Computed values

Formula	Case	Theory	Remark	net per-cycle Mo growth at 300 °C [atoms/nm²]	net per-cycle Mo growth at 400 °C [atoms/nm²]
thermal ALD of Mo on Mo(110) from Mo(acac)3, then Zn(C2H5)2	doses: 10 Pa for 2 s then 100 Pa for 10 s, with 5 s purges, acac: acetylacetonate	a mean-field microkinetic model on r²SCAN+rVV10//rev-vdW-DF2 (worse than guessing on published processes)	this model missed its lab check; the precursor already loosens a ligand as it lands; the model has no sink for the precursor's carbon, so any that stays limits growth; no growth of Mo, with solid C favoured; that may be false, as this functional puts deposition too far uphill	0.00	0.00